First-principles data

compound, symmetry, case, theory, result
Ni6VTiSc4, C2/m, lattice parameters set to Sc4TiVPd6 values, DFT (r2SCAN), average DOS within approximately ±0.4 eV of the Fermi level 0.904 states/eV per atom
Al2In3SbTe6, C2/m, -, DFT-PBEsol, average DOS within approximately ±0.4 eV of the Fermi level 0.307 states/eV per atom; max. Γ phonon freq. (computed cell) 225.6 cm-1; InSbTe2–InAlTe2 mixing energy (R-3m endmembers as reference) 9.831 meV per atom